DFT results

Ca(NH3)2Br2 (space group C2/m) by r²SCAN+rVV10 -> ⟨q_Bader⟩(Ca) 1.59 e, ⟨q_Bader⟩(N) -1.22 e, ⟨q_Bader⟩(H) 0.40 e, ⟨q_Bader⟩(Br) -0.78 e
elpasolite Cs₂F₆LaNa (space group Fm-3m, No. 225) by r2SCAN -> ⟨q_Bader⟩(Cs) 0.91 e, ⟨q_Bader⟩(Na) 0.91 e, ⟨q_Bader⟩(La) 2.28 e, ⟨q_Bader⟩(F) -0.84 e
CrB-type IrTh by r2SCAN -> ⟨q_Bader⟩(Th) 1.70 e, ⟨q_Bader⟩(Ir) -1.70 e
AuCl₆Cs₂H (space group I4/mmm, No. 139) by r²SCAN+rVV10 -> ⟨q_Bader⟩(Cs) 0.88 e, ⟨q_Bader⟩(Au) 0.83 e, ⟨q_Bader⟩(H) 0.41 e, ⟨q_Bader⟩(Cl) -0.50 e
Zr5Pb3Se (space group P63/mcm) by r2SCAN -> ⟨q_Bader⟩(Zr) 1.19 e, ⟨q_Bader⟩(Pb) -1.54 e, ⟨q_Bader⟩(Se) -1.35 e
berlinite (aluminium phosphate) (space group P3₁21, No. 152) by r2SCAN -> ⟨q_Bader⟩(Al) 2.60 e, ⟨q_Bader⟩(P) 3.94 e, ⟨q_Bader⟩(O) -1.64 e
La6GeSe5 (space group C2/m) by r²SCAN+rVV10 -> ⟨q_Bader⟩(La) 1.56 e, ⟨q_Bader⟩(Ge) -1.96 e, ⟨q_Bader⟩(Se) -1.48 e
Ba4SiAs4 (space group P42/nmc) by r²SCAN+rVV10 -> ⟨q_Bader⟩(Ba) 1.32 e, ⟨q_Bader⟩(Si) 0.77 e, ⟨q_Bader⟩(As) -1.52 e
GaPt₁₂Sn₃ (space group P4/mmm, No. 123) by r2SCAN -> ⟨q_Bader⟩(Pt) -0.39 e, ⟨q_Bader⟩(Ga) 0.99 e, ⟨q_Bader⟩(Sn) 1.25 e
C₆H₁₀Br₂HgN₂S₄ (space group P-1, No. 2) by r²SCAN+rVV10 -> ⟨q_Bader⟩(N) -1.29 e, ⟨q_Bader⟩(H) 0.16 e, ⟨q_Bader⟩(Hg) 0.61 e, ⟨q_Bader⟩(C) 0.15 e, ⟨q_Bader⟩(S) 0.15 e, ⟨q_Bader⟩(Br) -0.57 e
Nb4V2Ga3N3 (space group C2/c) by r2SCAN -> ⟨q_Bader⟩(Nb) 1.25 e, ⟨q_Bader⟩(V) 1.15 e, ⟨q_Bader⟩(Ga) -0.68 e, ⟨q_Bader⟩(N) -1.75 e
CaGaOY₂ (space group P4/mmm, No. 123) by r2SCAN -> ⟨q_Bader⟩(Ca) 1.24 e, ⟨q_Bader⟩(Y) 1.38 e, ⟨q_Bader⟩(Ga) -2.43 e, ⟨q_Bader⟩(O) -1.58 e